| crystal | case | functional | remark | Rh-Br distance (center to ligand) [Å] | smallest Br-Rh-Br angle [degrees] | largest Br-Rh-Br angle [degrees] |
|---|---|---|---|---|---|---|
| gaseous RhBr4⁻ | triplet, anion of: rhodium tetrabromide | ωB97X-D3(BJ) | a ground state's spin is unsure | 2.395 | 95 | 147 |